Simulation summary

Compound & Symmetry & Theory & Remark & Formation energy [eV/atom] \\
\hline
φ-AgIn2 & I4/mcm & SevenNet-l3i5 (machine-learned potential) & - & -0.05 \\
Sc2MoGa3 & R-3m, rhombohedral & r²SCAN & - & -0.52 \\
Co2Ir2Sb4TeSe3 & P1, triclinic & vdW-DF & doubtful: it includes the strain energy of another functional's geometry & -0.07 \\
Li3SbS4 (lithium thioantimonate) & P-43m, cubic & PBEsol & - & -0.83 \\
HfTiWSi6 & P2, monoclinic & optB88-vdW & doubtful: it includes the strain energy of another functional's geometry & -0.33 \\
Sc2RuCo & Fm-3m & PBEsol & - & -0.44 \\
Y2Ta2GeSi & P4mm, tetragonal & SCAN & - & -0.67 \\
Mo3TeS8 & R-3m, rhombohedral & vdW-DF-cx & doubtful: it includes the strain energy of another functional's geometry & -0.49 \\
BaSr3Cd2Sb4 & Cm, monoclinic & PBEsol & - & -0.85 \\
Ta3VN2 & P3m1, trigonal & optPBE-vdW & - & -0.86 \\
Au2SnSSe2 & Cmc21 & r²SCAN+D3(BJ)-ATM & doubtful: it includes the strain energy of another functional's geometry & -0.19 \\
LiGaSbH & P3m1, trigonal & r²SCAN & - & -0.24 \\